{"formula": "θ-TaN", "sg": "P-6m2", "xc": "GGA-PBE", "total DOS at the Fermi energy [states/eV per atom]": 0.031}